Q: What does DFT (r2SCAN) give for a Ga atom (bonded to 4 O; 3.91 Å from the defect) at interstitial H (charge +1; as a hydroxyl; nearest metals Zn at 2.2 Å, In at 2.6 Å, Ga at 2.7 Å, In at 2.8 Å and Ga at 2.9 Å) in amorphous form of InGaZnO4 (remark: such values missed their lab check; a learned potential made the glass)?
A: The ⁷¹Ga quadrupole coupling C_Q (eQV_zz/h) is -8.5 MHz and the quadrupolar asymmetry is 0.88.